Simulation summary

Crystal & Symmetry & Theory & Largest screened d-shell local moment in the paramagnetic phase [Bohr magnetons] & max. instantaneous d moment [Bohr magnetons] \\
\hline
monoclinic HfNbCrN$_{3}$ & No. 5 & PBEsol+DMFT & 2.436 & 2.823 \\